DFT results

Within r²SCAN+rVV10, C28H34N4O2 [P-1, triclinic] is found to have a Bader partial charge averaged over C sites of 0.20 e, a Bader partial charge averaged over H sites of 0.06 e, a Bader partial charge averaged over O sites of -1.25 e and a Bader partial charge averaged over N sites of -1.26 e.